Calculated properties

| Compound | System | Functional | Remark | Trap depth E_c − E_t (−/+) [eV] |
|---|---|---|---|---|
| O-site N dopant in low-density a-InGaZnO4 (5.53 g/cc) | oxygen site, original nearest neighbors: Ga 1.87 Å, In 2.11 Å, In 2.24 Å, In 2.42 Å | r2SCAN | a learned potential made the glass; not checked against measurements, and a related check on crystals missed; the RPA puts such levels lower in energy; one site in one model; includes a lasting rearrangement of the glass | 0.41 |